Computed values

| compound | symmetry | case | method | mean density of states in a window of roughly ±0.2 eV centred on E_F [states/eV per atom] | strain energy per atom [meV per atom] | longitudinal stress in uniaxial tension (+) or compression (−) [GPa] |
|---|---|---|---|---|---|---|
| monoclinic NiCu₆ | No. 12 | under uniaxial strain of +1.5% in the [010] direction | r2SCAN meta-GGA | 0.408 | 1.026 | 1.857 |